Within rVV10, a neutral W self-interstitial (W_i) in NbW3Se5Te3 [P3m1, no. 156] (36-site supercell, all Δμ = 0 relative to the elemental phases) is found to have a formation energy of 3.05 eV.
Within PET-MAD-S 1.6 (machine-learned potential), a neutral missing Ti atom (v_Ti) (site 2 of 2) in tungsten titanium oxide WTi3O8 [P2/m, no. 10] (24-site supercell, all Δμ = 0 relative to the elemental phases) is found to have a formation energy of 6.74 eV.
A neutral Fe-on-Ni antisite defect (Fe_Ni) (site 5 of 5) in intermetallic Fe3PtNi8 [P2/m, no. 10] (24-site supercell, all Δμ = 0 relative to the elemental phases) was studied in HSE06 (remark: doubtful: it includes the strain energy of another functional's geometry), where its formation energy equals 0.34 eV.
Neutral interstitial Cu (Cu_i) in lanthanum gold oxide LaAuO3 [P2_1/m, no. 11] (30-site supercell, all Δμ = 0 relative to the elemental phases) was studied in MACE-MPA-0 (machine-learned potential), where its formation energy equals 1.38 eV.